Relaxed structures from a DFT study of an ordered monolayer of the phosphonic acid C12H24F3O3P (R-PO(OH)2 → RPO3H* + ½ H2, R = 12,12,12-trifluorododecyl) on bare TiN(100)

They can include metastable forms, forms that only their symmetry keeps from distorting, and reference structures, such as a clean host or a free molecule. Many lattices were held, and may come from another functional. Learned potentials proposed many of the starting structures, and made any amorphous part.

A slab (24 C, 6 F, 46 H, 20 N, 6 O, 2 P and 20 Ti atoms), relaxed in rev-vdW-DF2 with the first 20 atoms held:
124
Lattice="5.7992 3.3138 0 -3.3138 5.7992 0 0 0 42" pbc="T T F"
N 0 0 1
Ti -0.414 2.071 1
N 1.657 2.485 1
Ti 3.728 2.9 1
N -0.828 4.142 1
Ti 1.243 4.556 1
N 3.314 4.971 1
Ti -1.243 6.213 1
N 0.828 6.628 1
Ti 2.9 7.042 1
Ti 0 0 3.112
N -0.414 2.071 3.112
Ti 1.657 2.485 3.112
N 3.728 2.9 3.112
Ti -0.828 4.142 3.112
N 1.243 4.557 3.112
Ti 3.314 4.971 3.112
N -1.243 6.213 3.112
Ti 0.828 6.628 3.112
N 2.9 7.042 3.112
Ti -0.405 2.098 5.223
Ti 3.7 2.907 5.238
N 5.797 3.313 5.24
Ti 1.242 4.558 5.237
Ti -1.218 6.206 5.223
Ti 2.895 7.019 5.235
N 1.654 2.483 5.261
N -0.831 4.145 5.261
N 3.317 4.969 5.26
N 0.832 6.632 5.262
Ti -3.311 5.797 7.218
N -0.402 2.059 7.3
N 3.736 2.917 7.339
N -1.253 6.194 7.299
N 2.885 7.059 7.334
Ti 1.649 2.483 7.387
Ti -0.818 4.145 7.396
N 1.246 4.556 7.351
Ti 3.317 4.983 7.367
Ti 0.816 6.629 7.378
O 1.687 2.196 9.413
O -0.885 4.007 9.417
O 3.512 5.154 9.461
O 0.654 6.764 9.467
P 2.895 1.773 10.248
P -1.749 3.066 10.253
H 3.546 3.873 10.27
H 1.974 7.019 10.3
O 3.597 3.04 10.873
O 2.819 7.162 10.86
H -0.176 1.666 11.215
H -1.63 5.858 11.354
C -0.806 2.456 11.658
C -0.934 6.645 11.693
H 0.73 5.28 11.922
H -0.117 3.259 11.966
H 1.8 1.556 12.309
H 3.281 4.703 12.502
C 0.203 6.042 12.525
H 0.956 6.813 12.771
C 4.193 5.214 12.85
H 5.391 3.432 12.953
H 3.856 6.047 13.493
C 5.045 4.222 13.647
H -1.235 4.801 13.557
C -0.355 5.423 13.808
H 1.049 3.781 13.926
H 0.157 1.42 14.015
H 3.44 3.021 14.466
H -0.742 6.231 14.461
C 0.649 4.577 14.587
C 4.338 3.56 14.828
H 1.522 5.194 14.873
H 2.286 7.604 14.87
H -0.878 3.377 15.536
H 3.967 4.334 15.531
C 1.942 8.388 15.575
C 0.031 3.937 15.831
H 1.327 2.208 15.887
H -2.942 5.612 15.892
H -0.318 4.735 16.518
H 0.397 7.17 16.486
C 0.975 2.999 16.579
H 2.59 5.982 16.834
C 1.305 7.723 16.796
H 1.882 3.554 16.887
H -0.586 1.811 17.49
H 4.269 2.708 17.497
C 2.254 6.775 17.532
C 0.331 2.348 17.802
H -1.726 6.384 17.849
H 3.171 7.327 17.82
C 1.256 1.383 18.543
H -0.007 3.139 18.503
H 0.718 5.588 18.5
H 2.177 1.918 18.846
H 2.88 4.353 18.782
C 1.645 6.126 18.777
H 5.496 3.515 19.456
C 2.606 5.168 19.481
H 1.334 6.92 19.486
H 3.548 5.699 19.709
C 0.6 0.759 19.772
H -1.458 4.795 19.908
H 0.248 1.565 20.441
H 1.105 4.026 20.569
C -1.79 5.627 20.556
H 3.247 2.74 20.743
C 2.049 4.562 20.773
H -0.879 6.174 20.858
C 3.063 3.605 21.404
H 1.804 5.363 21.493
H 2.439 7.78 21.54
H 4.024 4.12 21.554
C -2.475 5.067 21.805
F -1.124 3.102 21.885
H -2.811 5.881 22.467
C -1.578 4.182 22.627
F 1.493 2.341 22.699
C 2.667 3.054 22.749
F -0.466 4.832 23.076
F 3.621 2.189 23.225
F 2.503 4.025 23.686
F 3.586 6.976 23.71

A slab (24 C, 6 F, 46 H, 20 N, 6 O, 2 P and 20 Ti atoms), relaxed in rev-vdW-DF2 with the first 20 atoms held:
124
Lattice="0 10.77 0 -4.1423 -0.8285 0 0 0 42" pbc="T T F"
Ti -2.071 -0.414 1
N 0 0 1
N -2.485 1.657 1
Ti -0.414 2.071 1
Ti -2.9 3.728 1
N -0.828 4.142 1
N -3.314 5.799 1
Ti -1.243 6.213 1
Ti -3.728 7.87 1
N -1.657 8.285 1
N -2.071 -0.414 3.112
Ti 0 0 3.112
Ti -2.485 1.657 3.112
N -0.414 2.071 3.112
N -2.9 3.728 3.112
Ti -0.828 4.142 3.112
Ti -3.314 5.799 3.112
N -1.243 6.214 3.112
N -3.728 7.87 3.112
Ti -1.657 8.285 3.112
Ti -2.082 -0.389 5.222
N -0.006 0.003 5.244
Ti -0.419 2.08 5.244
Ti -1.233 6.191 5.217
Ti -3.727 7.867 5.219
N -1.657 8.285 5.23
N -2.489 1.663 5.274
Ti -2.899 3.721 5.254
N -0.828 4.138 5.27
N -3.309 5.795 5.253
Ti -1.657 8.283 7.215
N -0.416 2.076 7.326
N -1.224 6.241 7.289
N -3.73 7.872 7.326
N -2.089 10.326 7.304
Ti -0.009 10.752 7.337
Ti -2.492 1.645 7.413
N -2.904 3.722 7.352
Ti -0.828 4.151 7.389
Ti -3.313 5.824 7.371
O -0.196 -0.013 9.41
O -2.353 1.396 9.447
O -3.077 5.882 9.383
O -0.957 4.386 9.489
P -1.435 0.448 10.223
H -3.081 9.802 10.184
P -2.128 5.052 10.256
H -3.72 3.608 10.391
O -2.191 9.912 10.7
O -2.965 3.928 10.993
H -0.817 6.824 11.017
H -0.339 2.162 11.326
C -1.461 6.104 11.553
C -0.836 1.252 11.708
H -3.164 7.43 11.783
H -0.047 0.617 12.146
H -2.766 2.065 12.233
H -0.792 5.489 12.178
C -2.48 6.844 12.423
C -1.902 1.624 12.745
H -1.185 8.517 12.831
H -3.098 6.115 12.978
H -0.859 3.453 13.169
H -2.255 0.718 13.268
C -1.775 7.782 13.407
C -1.365 2.651 13.74
H -3.444 9.108 13.748
H -3.195 3.76 13.978
H -1.048 7.199 14.008
C -2.721 8.521 14.349
H -0.578 2.192 14.368
C -2.431 3.292 14.626
H -1.385 10.175 14.752
H -3.324 7.79 14.92
H -1.307 5.1 14.976
H -2.957 2.516 15.212
C -2.001 9.456 15.323
H -3.68 0.007 15.627
C -1.853 4.343 15.57
H -3.638 5.546 15.797
H -1.287 8.871 15.934
C -2.947 -0.547 16.245
H -1.092 3.869 16.22
C -2.89 5.047 16.444
H -1.652 1.153 16.582
H -1.711 6.821 16.801
H -3.541 9.505 16.842
H -3.451 4.296 17.031
C -2.243 0.435 17.181
C -2.272 6.074 17.391
H -3.948 1.732 17.472
H -4.029 7.311 17.66
H -1.508 -0.113 17.803
H -1.518 5.569 18.028
C -3.201 1.199 18.093
C -3.282 6.789 18.288
H -1.969 2.951 18.407
H -3.777 0.478 18.702
H -2.093 8.558 18.659
H -3.848 6.041 18.873
C -2.502 2.197 19.016
C -2.626 7.784 19.244
H -0.07 4.293 19.411
H -1.725 1.669 19.597
H -0.222 9.848 19.638
H -1.854 7.26 19.832
C -3.455 2.898 19.985
C -3.604 8.456 20.209
H -2.202 4.642 20.378
H -3.997 2.14 20.572
H -2.368 10.205 20.63
H -4.138 7.681 20.783
C -2.715 3.841 20.935
C -2.879 9.395 21.174
F -0.459 6.086 21.328
H -1.952 3.294 21.51
F -0.63 0.856 21.587
H -2.113 8.845 21.744
C -3.606 4.515 21.944
C -3.773 -0.719 22.192
F -2.936 5.387 22.747
F -0.094 4.449 22.762
F -3.105 0.141 23.006
F -0.258 9.97 22.997

A slab (24 C, 6 F, 46 H, 20 N, 6 O, 2 P and 20 Ti atoms), relaxed in rev-vdW-DF2 with the first 20 atoms held:
124
Lattice="0 10.77 0 -4.1423 -0.8285 0 0 0 42" pbc="T T F"
Ti -2.071 -0.414 1
N 0 0 1
N -2.485 1.657 1
Ti -0.414 2.071 1
Ti -2.9 3.728 1
N -0.828 4.142 1
N -3.314 5.799 1
Ti -1.243 6.213 1
Ti -3.728 7.87 1
N -1.657 8.285 1
N -2.071 -0.414 3.112
Ti 0 0 3.112
Ti -2.485 1.657 3.112
N -0.414 2.071 3.112
N -2.9 3.728 3.112
Ti -0.828 4.142 3.112
Ti -3.314 5.799 3.112
N -1.243 6.214 3.112
N -3.728 7.87 3.112
Ti -1.657 8.285 3.112
N -2.484 1.654 5.213
Ti -0.412 2.056 5.194
Ti -2.902 3.743 5.238
Ti -1.248 6.227 5.249
Ti -3.725 7.873 5.247
Ti -2.066 10.338 5.24
N -0.829 4.146 5.254
N -3.316 5.803 5.265
N -1.655 8.285 5.273
N -4.141 9.935 5.276
N -0.418 2.07 7.222
N -2.07 -0.411 7.342
Ti -2.486 1.65 7.261
N -2.901 3.725 7.341
Ti -0.825 4.117 7.3
N -1.249 6.188 7.341
N -3.718 7.896 7.329
Ti -0.007 0.03 7.414
Ti -3.314 5.782 7.372
Ti -1.658 8.305 7.406
O -2.616 1.696 9.352
O -1.459 8.194 9.434
O -0.109 0.599 9.514
O -3.467 5.888 9.468
H -1.739 2.83 9.638
O -0.795 3.238 9.637
P -3.912 1.182 9.975
H -2.154 5.886 10.328
P -0.524 7.308 10.256
O -1.334 6.106 10.9
H -3.374 8.193 11.172
C -4.002 7.413 11.639
C -3.8 1.263 11.776
H -0.21 4.185 11.753
H -1.532 9.559 12.001
H -2.965 0.609 12.083
H -2.637 3.088 12.054
H -0.584 1.633 12.172
H -3.329 6.739 12.197
C -3.648 2.703 12.293
C -0.888 8.87 12.579
H -1.547 8.088 12.996
H -3.672 9.558 13.294
H -0.635 5.634 13.635
C -0.203 9.624 13.721
C -3.915 2.834 13.793
H -0.725 3.147 14.035
H -1.843 0.199 14.134
H -3.058 4.812 14.057
C -4.016 4.289 14.252
H -3.694 8.092 14.276
H -3.13 2.311 14.374
C -1.169 10.292 14.695
H -1.824 9.526 15.151
H -3.955 0.247 15.332
H -1.227 7.163 15.587
C -0.24 5.242 15.731
C -0.472 0.32 15.796
H -1.165 4.661 15.924
H -3.661 6.435 16.04
H -2.116 1.67 16.164
C -0.446 6.679 16.207
H -3.594 3.936 16.346
H -3.947 9.59 16.372
C -1.44 1.018 16.75
H -2.091 0.265 17.231
H -0.083 2.59 17.341
H -1.837 8.683 17.612
C -0.839 6.758 17.681
C -0.755 1.86 17.825
H -1.763 6.167 17.845
H -0.123 8.768 18.046
H -2.365 3.271 18.113
C -1.048 8.179 18.205
H -0.055 6.263 18.289
H -0.105 1.209 18.444
C -1.737 2.6 18.733
H -2.428 1.875 19.197
H -0.362 4.141 19.363
C -1.417 8.202 19.687
H -2.294 10.188 19.721
C -1.053 3.415 19.828
H -2.368 7.655 19.84
H -2.648 4.851 20.133
H -0.577 10.145 20.148
H -0.65 7.643 20.255
C -1.536 9.607 20.278
H -0.432 2.742 20.445
C -2.032 4.159 20.737
H -2.716 3.434 21.203
H -0.658 5.719 21.379
F -2.669 1.071 21.726
C -1.298 4.944 21.824
C -1.913 9.562 21.762
H -2.912 9.124 21.9
F -3.136 6.445 22.165
H -1.207 8.936 22.333
C -1.917 0.147 22.419
H -0.65 4.279 22.417
F -0.662 0.688 22.483
C -2.204 5.638 22.805
F -2.914 4.757 23.569
F -2.389 0.111 23.693
F -1.534 6.457 23.662

A slab (24 C, 6 F, 46 H, 20 N, 6 O, 2 P and 20 Ti atoms), relaxed in rev-vdW-DF2 with the first 20 atoms held:
124
Lattice="5.7992 3.3138 0 -3.3138 5.7992 0 0 0 42" pbc="T T F"
N 0 0 1
Ti -0.414 2.071 1
N 1.657 2.485 1
Ti 3.728 2.9 1
N -0.828 4.142 1
Ti 1.243 4.556 1
N 3.314 4.971 1
Ti -1.243 6.213 1
N 0.828 6.628 1
Ti 2.9 7.042 1
Ti 0 0 3.112
N -0.414 2.071 3.112
Ti 1.657 2.485 3.112
N 3.728 2.9 3.112
Ti -0.828 4.142 3.112
N 1.243 4.557 3.112
Ti 3.314 4.971 3.112
N -1.243 6.213 3.112
Ti 0.828 6.628 3.112
N 2.9 7.042 3.112
Ti -0.422 2.044 5.226
Ti 3.73 2.902 5.239
N -0.83 4.143 5.241
Ti 1.267 4.548 5.223
Ti -1.238 6.241 5.24
Ti 2.878 7.044 5.238
N 1.653 2.487 5.266
N 3.316 4.972 5.264
N -3.309 5.794 5.266
N 0.826 6.625 5.256
Ti -0.832 4.136 7.222
N -0.438 2.078 7.305
N 1.226 4.544 7.292
N -1.223 6.208 7.343
N 2.92 7.051 7.338
Ti 0.008 0.018 7.388
Ti 1.649 2.493 7.397
N 3.729 2.894 7.352
Ti 3.313 4.947 7.403
Ti 0.842 6.63 7.36
O 1.328 2.493 9.43
O 3.112 4.913 9.44
O 1.047 6.47 9.429
O 0.19 0.182 9.488
P 2.256 5.902 10.225
H -0.207 6.459 10.23
H 2.982 7.968 10.183
P 0.988 1.266 10.276
O 3.179 7.093 10.695
O -1.02 6.412 10.861
H -0.911 2.003 11.447
H 0.755 4.514 11.426
C 1.537 5.227 11.74
C 0.084 1.664 11.774
H 0.583 2.525 12.247
H 1.014 6.085 12.201
H 2.489 8.63 12.197
H 2.914 3.668 12.301
C 2.508 4.601 12.733
C 0.004 0.469 12.75
H 3.363 5.283 12.882
H 4.836 3.823 13.265
H -1.224 6.331 13.389
C -2.228 6.213 13.833
H 0.96 3.731 14.007
H -1.881 4.082 13.991
C 1.894 4.318 14.111
H 0.941 1.263 14.531
H 3.177 2.632 14.491
C -2.304 4.895 14.615
H 1.603 5.277 14.584
H 2.432 7.943 14.779
C 2.882 3.568 15.005
H 3.809 4.168 15.097
H -0.547 5.24 15.843
C -1.602 4.929 15.972
H -1.094 2.831 16.126
H 1.458 2.64 16.358
C 2.404 3.215 16.411
H -2.076 5.71 16.602
H 0.381 7.292 16.558
C -1.647 3.592 16.714
H 3.104 6.549 16.765
H 2.176 4.139 16.978
C 3.461 2.396 17.155
H 4.402 2.978 17.203
C -1.066 3.66 18.126
H -0.038 4.066 18.079
H -0.444 1.592 18.247
H 2.125 1.379 18.52
C 3.064 1.966 18.564
H 1.067 6.05 18.638
H -1.653 4.383 18.728
C -1.035 2.312 18.848
H 3.739 5.211 18.905
H 2.839 2.862 19.178
C 0.831 6.937 19.259
H 1.766 7.528 19.315
H 0.571 2.852 20.184
C -0.44 2.406 20.253
H 0.252 0.36 20.356
H -0.498 5.884 20.595
C 0.426 6.488 20.66
H 1.756 4.782 20.789
H -1.044 3.104 20.861
C -0.34 1.06 20.973
H 4.455 3.93 21.09
H 0.178 7.377 21.27
C 1.511 5.685 21.378
H 2.432 6.287 21.44
H 1.315 1.685 22.237
C 0.324 1.218 22.343
F -2.083 4.806 22.303
H 0.219 4.582 22.749
C 1.071 5.276 22.786
F 2.649 3.493 22.895
H -0.277 1.863 23.004
C -2.773 5.724 23.077
H 0.756 6.154 23.373
F 1.867 8.416 23.442
C 2.154 4.592 23.568
F 3.232 5.407 23.806
F -2.038 5.894 24.214
F 1.722 4.144 24.78
